Q: What does r2SCAN give for Hf4Ta5W10 (R3m)?
A: The cell volume per atom is 18.1 A^3/atom.

Task: estimate the r2SCAN result for PmMn2Ge2 (I4/mmm).
Answer: cell volume per atom 18.8 A^3/atom

Q: What does the RPA on formation and cohesion (on r2SCAN's orbitals) give for Li4BaTe3 (R-3m)?
A: The E_f (RPA) is -1.42 eV/atom and the atomisation energy per atom within the random phase approximation (RPA) is 3.19 eV/atom.

Q: What does r2SCAN give for FeGaGe2 (P4_2/mnm)?
A: The magnetic moment is 0.47 μB per atom.

Task: estimate the the RPA on formation and cohesion (on r2SCAN's orbitals) result for Sr2IrO3 (Immm).
Answer: atomisation energy per atom within the random phase approximation (RPA) 5.10 eV/atom and E_f (RPA) -2.15 eV/atom

Q: What does HSE06 give for Be3SiS5 (P6_3mc)?
A: The computed band-gap energy is 3.05 eV.

Task: estimate the HSE06+D3 result for InTaS4 (P2_1/c).
Answer: computed band-gap energy 1.17 eV

Q: What does HSE06 give for InSbSe (Pm)?
A: The computed direct band gap is 1.67 eV and the computed fundamental gap including spin–orbit effects is 1.31 eV.

Q: What does r2SCAN give for the (10-12) surface plane of Mo2Re2H3 (P-3m1)?
A: The electron work function is 4.52 eV.

Q: What does r2SCAN give for ScMgNi5 (P3m1)?
A: The computed band-gap energy is 0.00 eV.

Q: What does PBEsol give for In2B (C2)?
A: The theoretical density is 6.86 g/cm^3 and the density of states at the Fermi level is 0.31 per eV per atom.

Q: What does r2SCAN give for Y8Si (P2_1/c)?
A: The theoretical density is 4.32 g/cm^3, the E_hull (compound itself excluded from the hull) is 37 meV per atom, the energy of cohesion is 4.38 eV/atom and the density of states at the Fermi level is 0.66 per eV per atom.

Q: What does HSE06 give for thiospinel MgCr2S4?
A: The computed band-gap energy is 2.40 eV.

Task: estimate the r2SCAN result for Hf3TiN5 (Cm).
Answer: cell volume per atom 12.2 A^3/atom

Task: estimate the r2SCAN result for Sc3Al5O12 (Ia-3d).
Answer: bulk modulus B 194 GPa

Task: estimate the r2SCAN result for B6Se (R-3m).
Answer: magnetic moment 0.00 μB per atom

Task: estimate the r2SCAN result for Ag12Au4Te7Se (R3).
Answer: cell volume per atom 23.5 A^3/atom

Task: estimate the r2SCAN+U result for Fe5O8 (Pmna).
Answer: heat of formation -1.56 eV/atom

Task: estimate the r2SCAN result for Zr2SnSb3 (P-4m2).
Answer: theoretical density 7.61 g/cm^3, E_hull (compound itself excluded from the hull) 28 meV per atom, energy of cohesion 4.29 eV/atom and density of states at the Fermi level 0.33 per eV per atom

Task: estimate the r2SCAN+rVV10 result for PtHf2S5 (P-1).
Answer: theoretical density 6.64 g/cm^3, E_hull (compound itself excluded from the hull) 47 meV per atom and energy of cohesion 5.80 eV/atom

Q: What does r2SCAN give for YScZrO5 (P2_1/c)?
A: The computed direct band gap is 4.14 eV.

Task: estimate the r2SCAN result for FePt2Cr2Te4 (P3m1).
Answer: heat of formation -0.28 eV/atom

Task: estimate the r2SCAN+rVV10 result for Co2RuSb4 (C2/m).
Answer: heat of formation -0.04 eV/atom

Task: estimate the r2SCAN result for CuV2S4 (P-3m1) (no spin).
Answer: cell volume per atom 16.8 A^3/atom